First-principles data

| formula | symmetry | system | theory | mean lasting moment of the Co atoms by DMFT [μB] |
|---|---|---|---|---|
| lithium cobalt orthosilicate | I-42m | double counting: following, kelvin: 600 | PBEsol+DMFT at 600 K | 2.9 |